InGaSe2, sheet by r²SCAN (remark: doubtful) -> valence band maximum below the vacuum level 6.12 eV
tetragonal HfSn3O8 in #115, at 8 GPa by SCAN -> theoretical band gap 1.91 eV
orthorhombic SiSe2 (silicon diselenide) in #72, (100)-plane biaxial strain: -1.5% by PBE+D3(BJ) -> energy relative to the unstrained structure 2.403 meV/atom, average in-plane normal stress (+ tensile, − compressive) -0.902 GPa
tetragonal AgCuGa2Se4 in #82, (001)-plane biaxial strain: +1% by PBE -> atomic volume 24.4 A^3/atom
MgSO4 in Cmcm, -1.5% biaxial strain in the (001) plane, other dimensions held by r²SCAN -> mean nearest-neighbour distance 1.553 Å, minimum first-shell distance around Mg 1.992 Å, maximum first-shell bond length around magnesium 2.107 Å
anatase (titanium dioxide) by revPBE -> theoretical band gap 2.08 eV [observed: band gap 3.2 eV (anatase, bulk)]
Li2PdO2 in Immm by PBEsol -> lowest zone-centre optic mode frequency (negative when imaginary) 216.8 cm^-1
aluminium phosphate tridymite in #186, (0001)-plane biaxial strain: -2.4% by PBE+D4 -> me* 0.66 m₀
monoclinic SnWO5 in #6 by PBE (remark: doubtful) -> harmonic average of the effective mass of holes over crystal directions 2.186 m₀
monoclinic PdP2 (palladium diphosphide) in #15, (001)-plane biaxial strain: +0.5% by PBEsol -> unit-cell parameter a 6.812 Å, b 5.875 Å, cell length c 5.844 Å, mass density 5.656 g cm⁻³, mean nearest-neighbour distance 2.253 Å, minimum first-shell distance around Pd 2.331 Å [observed: unstrained PdP2 (monoclinic, C2/c): density 5.631 g/cm³ (single crystal, X-ray density, single-crystal X-ray diffraction)]
MoVSSe3 in P3m1 by r2SCAN+rVV10 -> theoretical band gap 0.00 eV
hexagonal MoSn2 in #180 by LDA (remark: doubtful: it includes the strain energy of another functional's geometry) -> heat of formation 0.10 eV atom⁻¹